First-principles data

Q: What does r²SCAN give for Rb2SrTi2O6 (I4/mmm, #139)?
A: The bulk modulus K is 79 GPa.

Task: estimate the r²SCAN result for the (11-20) surface of Al3BC3 (P-3c1).
Answer: specific surface energy 1.6 J/m²

Q: What does r²SCAN give for SrGeN2 (Pbca, #61)?
A: The V/N is 15 Å³ per atom.

Q: What does r²SCAN give for MgZnAl4O8 (R-3m, #166)?
A: The bulk modulus K is 207 GPa.

Task: estimate the r²SCAN result for Ir2SnTe (Pmmn, #59).
Answer: rigidity modulus 61 GPa and modulus of elasticity 162 GPa

Q: What does r²SCAN+U give for Ba7CoV6O21Cl4 (Cmcm) (remark: the magnetic order is undecided)?
A: The net spin moment is 0.1 Bohr magnetons per atom.

Task: estimate the r²SCAN result for SrCd2As2 (P-3m1, #164) (elements: metals).
Answer: lowest energy change on exchanging the positions of two dissimilar atoms 2.49 eV

Task: estimate the r²SCAN+rVV10 result for Sr2CaO3 (Fddd).
Answer: rigidity modulus 66 GPa and modulus of elasticity 164 GPa

Task: estimate the r²SCAN+D4 result for P15S2 (Pc).
Answer: exfoliation energy (E_exf) 18.7 meV Å⁻²

Task: estimate the r²SCAN result for the (112) surface of Pr2ScGaO6 (P21/c, #14).
Answer: specific surface energy 1.3 J/m²

Task: estimate the r²SCAN result for Ba3Si4C6 (P6/mmm).
Answer: computed bandgap energy 0.0 eV

Task: estimate the r²SCAN result for MgNiPt4Zn4 (P21/m, #11).
Answer: V/N 14 Å³ per atom

Q: What does r²SCAN give for the (110) surface of A15 V3Pt?
A: The vacuum work function is 4.0 eV.

Q: What does r²SCAN, harmonic give for TlPaO3 (Pm-3m, #221)?
A: The r2SCAN-calculated lowest optical vibrational frequency at Γ (minus sign for imaginary modes) is 52 cm⁻¹, the max. phonon frequency at q = 0 (r2SCAN, without NAC) is 408 cm⁻¹, the minimum r2SCAN phonon frequency at cell-doubling zone-boundary points (negative if imaginary) is 43 cm⁻¹, the largest imaginary phonon frequency (r2SCAN, given as negative, 0 if none) is 0 cm⁻¹, the phonon cutoff frequency from r2SCAN is 798 cm⁻¹ and the average phonon frequency (r2SCAN) is 216 cm⁻¹.

Q: What does r²SCAN give for Y3Sc3MoSb2 (P-62m)?
A: The largest atomic magnetic moment is 0.08 μ_B, the μ_0M_s is 0.01 T and the magnitude of the spin polarisation P at the Fermi energy is 10 %.

Q: What does r²SCAN give for CsYCu2OI4 (C2/m, #12)?
A: The net spin moment is 0.0 Bohr magnetons per atom.

Q: What does HSE06 with spin-orbit coupling give for GaAl5Sb2As4 (P-4m2)?
A: The difference between the direct and fundamental band gaps (HSE06+SOC) is 0.02 eV and the HSE06 energy gap without minus with spin-orbit interaction is 0.20 eV.

Task: estimate the r²SCAN result for Sr3La8Al16Th5O48 (I-42m, #121).
Answer: ρ_calc 7.14 g/cc, energy relative to competing phases 64 meV/atom, cohesive energy E_c 6.80 eV/atom and DOS at E_F 0.13 per eV per atom

Task: estimate the r²SCAN+U+rVV10 result for CuAsO4 (Cmmm, #65).
Answer: ρ_calc 6.01 g/cc

Q: What does r²SCAN give for Ni5Zn4Si2 (Immm, #71)?
A: The bulk modulus K is 165 GPa.

Q: What does r²SCAN give for ScAlO3 (C2/m)?
A: The computed bandgap energy is 4.8 eV.

Task: estimate the HSE06 result for NaBaLaSiO5 (Ima2, #46).
Answer: computed minimum direct energy gap 5.66 eV

Q: What does LDA give for Lu3Ir4Si4 (Immm)?
A: The V/N is 16 Å³ per atom.

Task: estimate the r²SCAN result for CdZnP4 (P41, #76).
Answer: V/N 21 Å³ per atom

Q: What does r²SCAN give for Ti6ON (P-31c, #163)?
A: The V/N is 14 Å³ per atom.

Q: What does PBEsol give for WAs2 (tungsten diarsenide) (C2/m, #12)?
A: The E_f is -0.1 eV/atom.

Task: estimate the r²SCAN result for ZrTl2 (P4/mmm, #123).
Answer: E_f 0.0 eV/atom

Task: estimate the RPA, on RPBE's structures result for the (0001) surface of V4Pd2C3 (R-3m).
Answer: E_ads^RPA(CO) -0.63 eV

Task: estimate the r²SCAN result for the (10-17) surface of Ni2IrPt (R-3m, #166).
Answer: vacuum work function 5.0 eV

Q: What does r²SCAN+rVV10 give for Cd2In2Te5 (C2)?
A: The E_f is -0.5 eV/atom.

Q: What does r²SCAN give for Zr8Pd9Sn7 (F-43m, #216)?
A: The V/N is 21 Å³ per atom.

Task: estimate the PBEsol result for the (10-11) surface of NiPt3Sn4 (P-3m1, #164) (spin polarization neglected).
Answer: specific surface energy 1.3 J/m²